ScAlO3 (C2/m) by r2SCAN => volumetric mass density 3.55 g/cm^3, formation energy with respect to competing phases 30 meV atom⁻¹, crystal binding energy relative to isolated atoms 6.78 eV atom⁻¹; vs experiment: ScAlO3 (perovskite, Pnma): density 4.28 g/cm³
Pt2B (P-3m1) by r2SCAN => volumetric mass density 16.85 g/cm^3, crystal binding energy relative to isolated atoms 6.04 eV atom⁻¹, DOS at EF 0.296 per eV per atom
Ba8O9 (P4/mbm) by r2SCAN => volumetric mass density 5.87 g/cm^3, formation energy with respect to competing phases 22 meV atom⁻¹, crystal binding energy relative to isolated atoms 5.08 eV atom⁻¹
TiSiN2 (Pmma) by r2SCAN => volumetric mass density 4.44 g/cm^3, formation energy with respect to competing phases 438 meV atom⁻¹, crystal binding energy relative to isolated atoms 5.83 eV atom⁻¹
Pt8Hf6C3 (P-3), spin polarization neglected by r2SCAN => volumetric mass density 16.84 g/cm^3, crystal binding energy relative to isolated atoms 7.11 eV atom⁻¹, DOS at EF 0.494 per eV per atom
AlB2-type ScB2 (P6/mmm) by r2SCAN => volumetric mass density 3.67 g/cm^3, formation energy with respect to competing phases -465 meV atom⁻¹, crystal binding energy relative to isolated atoms 6.36 eV atom⁻¹, DOS at EF 0.28 per eV per atom; vs experiment: density 3.67 g/cm³ (AlB2 type, 298 K)
NbNiBa2O6 (R-3m) by r2SCAN+U => volumetric mass density 6.56 g/cm^3, formation energy with respect to competing phases 63 meV atom⁻¹, DOS at EF 0.26 per eV per atom
CuLi2AsS4 (I-4) by r2SCAN => volumetric mass density 2.97 g/cm^3, formation energy with respect to competing phases 8 meV atom⁻¹, crystal binding energy relative to isolated atoms 3.45 eV atom⁻¹